DFT results

the gas-phase reaction IrCl3 + H2O2 → Ir(OOH)Cl2 + HCl was studied in PBE0-D3(BJ)//ωB97X-D3(BJ) (remark: the same calculation in ωB97M-V missed its lab check on activation energies; the saddle lies below the separated products; strong spin-orbit coupling is left out), where its TS enthalpy relative to isolated reactants (triplet surface, T = 298 K) equals -29.4 kJ/mol.